Calculated properties

The reaction Hf(NMe2)4 → Hf(NMe2)3* + NMe2* (Hf(NMe2)4 = tetrakis(dimethylamido)hafnium) at a full inhibitor layer of aniline (bound by aniline → C6H6N* + H*; 3.6 per nm²) on bare CoSi2(111), ending in a Si-Co-Si trilayer (1.10 nm² cell) was studied in optB88-vdW//r2SCAN+rVV10 (remark: not checked against measurements; a surface atom is drawn up, over an unknown barrier; from a constrained structure, not a true saddle), where its apparent barrier (transition state vs. separated reactants) equals 2.70 eV, its activation barrier from the adsorbed state equals 3.70 eV and its ΔETS, inhibited minus uninhibited surface, each at its best site equals 5.21 eV.

Within HSE06-D3(BJ)//r2SCAN+rVV10, the reaction Mo(PhEt)2 → Mo(PhEt)* + PhEt (Mo(PhEt)2 = bis(ethylbenzene)molybdenum) on a-Si3N4 with 4.3 F/nm² and 4.3 NH/nm² (lateral cell area: 1.16 nm²) (remark: r2SCAN+rVV10 missed its lab check on barriers; a lower path may exist; a structure isn't fully relaxed; from a constrained structure, not a true saddle; its edge-sharing tetrahedra may be unusually reactive; one patch of a glass that a learned potential made; the slab has a lower form) is found to have an apparent barrier (transition state vs. separated reactants) of 0.93 eV.

Within optB88-vdW//r2SCAN+rVV10, the reaction [C6H7N]* + HfCl4 → [C6H7N]·HfCl4* at a full inhibitor layer of aniline (bound by aniline → C6H6N* + H*; 1.7 per nm²) on bare noncrystalline HfO2 (lateral cell area: 1.19 nm²) (remark: not checked against measurements; an unconfirmed saddle; one patch of a glass that a learned potential made) is found to have an apparent barrier (transition state vs. separated reactants) of -0.88 eV and an activation barrier from the adsorbed state of 1.31 eV.

Within optB88-vdW//r2SCAN+rVV10, the reaction Ru(tmm)(CO)3 → C7H5O3Ru* + H* (by C-H scission; Ru(tmm)(CO)3 = tricarbonyl(trimethylenemethane)ruthenium) at a full inhibitor layer of butylsilane (bound by SiH3(nBu) → SiC4H10* + H2; 6.3 per nm²) on Ru (0001), bare (lateral cell area: 1.57 nm²) (remark: not checked against measurements; a surface atom is drawn up, over an unknown barrier; from a constrained structure, not a true saddle; the reference layer relaxed to a lower form) is found to have an apparent barrier (transition state vs. separated reactants) of 7.86 eV, an activation barrier from the adsorbed state of 8.35 eV and a ΔETS, inhibited minus uninhibited surface, each at its best site of 10.58 eV.

The reaction O-H* + Ru(chd)(CO)3 → O-Ru(CO)3(chd·H)* (Ru(chd)(CO)3 = tricarbonyl(1,3-cyclohexadiene)ruthenium) on amorphous-like RuO2 layer on Ru(0001) with 3.8 surface OH per nm² (modelling Ru's native oxide) (lateral cell area: 1.57 nm²) was studied in optB88-vdW//r2SCAN+rVV10 (remark: r2SCAN+rVV10 missed its lab check on barriers; its electronic state is in doubt; one patch of a glass that a learned potential made; other bonds change too), where its apparent barrier (transition state vs. separated reactants) equals 0.20 eV and its highest energy barrier from a minimum lying on the path itself equals 1.54 eV.

Within rev-vdW-DF2//r2SCAN+rVV10, the reaction Hf(NMe2)4 → Hf(NMe2)3* + NMe2* (Hf(NMe2)4 = tetrakis(dimethylamido)hafnium) at a full inhibitor layer of butanoic acid (bound by nPrCOOH → C4H7O2* + ½ H2; 6.1 per nm²), less one molecule per cell, on Cu (111), bare (lateral cell area: 1.48 nm²) (remark: not checked against measurements; a higher saddle may lie on the way; a surface atom is drawn up, over an unknown barrier; an unconfirmed saddle; the inhibitors move aside, over an unknown barrier) is found to have an apparent barrier (transition state vs. separated reactants) of 2.52 eV and an activation barrier from the adsorbed state of 3.04 eV.

Within rev-vdW-DF2//r2SCAN+rVV10, the reaction HfCl4 → HfCl3* + Cl* at a full inhibitor layer of phenylphosphonic acid (bound by PhPO3H2 → PC6H6O3* + ½ H2; 2.0 per nm²) on bare W(110) (1.48 nm² cell) (remark: not checked against measurements) is found to have an apparent barrier (transition state vs. separated reactants) of -0.47 eV, an activation barrier from the adsorbed state of 0.67 eV, a ΔETS, inhibited minus uninhibited surface, each at its best site of 2.15 eV and a reaction energy before product desorption, relative to the separated reactants of -0.91 eV.

The reaction C6H11O* + H2O → C6H12O + OH* at a full inhibitor layer of 3-hexyne (bound by hexyne + H* → C6H11*; 2.8 per nm²) on native cobalt oxide, modelled as wurtzite CoO(0001) with 5.7 bridging OH/nm² (lateral cell area: 1.40 nm²) was studied in optB88-vdW//r2SCAN+rVV10 (remark: r2SCAN+rVV10 missed its lab check on layers' densities and losses; a higher saddle may lie on the way; the top comes before the co-reactant splits; this method nearly closes the oxide's gap), where its apparent barrier (transition state vs. separated reactants) equals 0.55 eV.

The reaction O-H* + Ru(EtCp)2 → O-Ru(EtCp)* + EtCpH (Ru(EtCp)2 = bis(ethylcyclopentadienyl)ruthenium) at a full inhibitor layer of 3-hexyne (bound by hexyne + H* → C6H11*; 2.7 per nm²) on a-MoO3 with 4.1 OH/nm² (Mo native oxide model) (lateral cell area: 1.46 nm²) was studied in r2SCAN+rVV10 (remark: not checked against measurements; a higher saddle may lie on the way; a lower path may exist; from a constrained structure, not a true saddle; one patch of a glass that a learned potential made), where its apparent barrier (transition state vs. separated reactants) equals 1.67 eV, its activation barrier from the adsorbed state equals 2.35 eV and its ΔETS, inhibited minus uninhibited surface, each at its best site equals 1.80 eV.

The reaction C4H10O3P* + H2O → BuPO3H2 + OH* at a full inhibitor layer of butylphosphonic acid (bound by BuPO3H2 → PC4H10O3* + ½ H2; 5.6 per nm²) on bare TiN(100) (1.78 nm² cell) was studied in RPBE//r2SCAN+rVV10 (remark: r2SCAN+rVV10 missed its lab check on layers' densities and losses; a higher saddle may lie on the way), where its apparent barrier (transition state vs. separated reactants) equals 2.35 eV.

Within rev-vdW-DF2//r2SCAN+rVV10, the reaction Hf(NMe2)4 → Hf(NMe2)3* + NMe2* (Hf(NMe2)4 = tetrakis(dimethylamido)hafnium) at a full inhibitor layer of butanethiol (bound by BuSH → C4H9S* + ½ H2; 7.0 per nm²), less one molecule per cell, on Rh (111), bare (lateral cell area: 0.99 nm²) (remark: not checked against measurements; a surface atom is drawn up, over an unknown barrier; from a constrained structure, not a true saddle; its electronic state is in doubt; r2SCAN+rVV10's magnetism here may be an artefact; the reference layer relaxed to a lower form) is found to have an apparent barrier (transition state vs. separated reactants) of 5.76 eV, an activation barrier from the adsorbed state of 6.34 eV and a ΔETS, inhibited minus uninhibited surface, each at its best site of 8.26 eV.

The reaction MoO2Cl2 → MoOCl2* + O* at a full inhibitor layer of butanethiol (bound by BuSH → C4H9S* + ½ H2; 5.9 per nm²), less one molecule per cell, on bare Mo(110) (1.54 nm² cell) was studied in optB88-vdW//r2SCAN+rVV10 (remark: not checked against measurements; from a constrained structure, not a true saddle; its electronic state is in doubt; the top may be a constrained point on the way into the layer), where its apparent barrier (transition state vs. separated reactants) equals -0.81 eV and its ΔETS, inhibited minus uninhibited surface, each at its best site equals 3.82 eV.

The reaction O-H* + Ru(EtCp)2 → O-Ru(EtCp)* + EtCpH (Ru(EtCp)2 = bis(ethylcyclopentadienyl)ruthenium) at a full inhibitor layer of butanethiol (bound by BuSH + OH* → C4H9S* + H2O; 5.5 per nm²), less one molecule per cell, on hydroxylated wurtzite ZnO(0001) (5.6 bridging OH/nm²) (lateral cell area: 1.44 nm²) was studied in optB88-vdW//r2SCAN+rVV10 (remark: not checked against measurements; from a constrained structure, not a true saddle; the polar slab has an unscreened field), where its apparent barrier (transition state vs. separated reactants) equals 3.93 eV, its activation barrier from the adsorbed state equals 4.70 eV and its ΔETS, inhibited minus uninhibited surface, each at its best site equals 3.33 eV.

Within r2SCAN+rVV10, the reaction [C2H5S2]* + MoCl5 → Cl* + [C2H5S2]MoCl4 at a full inhibitor layer of 1,2-ethanedithiol (bound by ethanedithiol + OH* → C2H5S2* + H2O; 2.7 per nm²) on amorphous Al2O3 with 7.2 OH per 100 Å² of surface (lateral cell area: 1.11 nm²) (remark: not checked against measurements; an unconfirmed saddle; one patch of a glass that a learned potential made; the slab has a lower form) is found to have an apparent barrier (transition state vs. separated reactants) of -1.10 eV and an activation barrier from the adsorbed state of 0.24 eV.

The reaction MoCl5 → MoCl4(Cl)* + Cl* (in which the surface's Si-Cl bond parts, with what it took from the surface in brackets) on α-cristobalite SiO2(101) surface with 4.9 Cl atoms per nm² (lateral cell area: 1.63 nm²) was studied in HSE06-D3(BJ)//r2SCAN+rVV10 with a CCSD(T) cluster correction (remark: r2SCAN+rVV10 missed its lab check on barriers), where its apparent barrier (transition state vs. separated reactants) equals 1.03 eV.

The reaction Ge-H* + MoOCl4 → Ge-(MoOCl4·H)* on 2×1-reconstructed Ge(100) with both atoms of each dimer terminated by one H apiece (lateral cell area: 1.28 nm²) was studied in rev-vdW-DF2//r2SCAN+rVV10 (remark: r2SCAN+rVV10 missed its lab check on barriers; a higher saddle may lie on the way), where its apparent barrier (transition state vs. separated reactants) equals 0.06 eV.